Calculated properties

PBEsol gives Cl atom migration along the coincidence-matched Cu(111)/TiN(111) heterointerface with N-terminated TiN (4:3 lattice match, 30° rotation, strains of -2.4% and -2.4% in TiN) (remark: the same calculation in r2SCAN missed its lab check; an idealized interface) a segregation energy from its most stable site in bulk Cu (negative if bound) of -0.31 eV. r²SCAN predicts that oxygen vacancy (V_O) in amorphous indium gallium zinc oxide with In:Ga:Zn = 2:1:3 (Fermi level at the conduction band edge, relative to ½O2) (remark: a learned potential made the glass; not checked against measurements) has a standard deviation over samples of the formation energy at the most stable site (charge +2) of 0.26 eV and a standard deviation over samples of the formation energy at the most stable site (charge 0) of 0.19 eV. HSE06 predicts that nitrogen substituting for oxygen in amorphous indium gallium oxide with In:Ga = 2:1 (O site, originally CN = 3 with r(O–Ga) = 1.92, 1.94 Å and r(O–In) = 2.06 Å, E_C − E_F = 0, w.r.t. ½N2 and ½O2) (remark: a learned potential made the glass; not checked against measurements, and a related check on crystals missed; a single hole may be bound too weakly; one site in one model) has a formation energy (charge 0) of 4.21 eV. rev-vdW-DF2 gives the dissociation of adsorbed NHN into adsorbed N2 and H on Ru(10-11) (remark: this method missed its lab check) an activation barrier from the adsorbed reactant of 0.85 eV.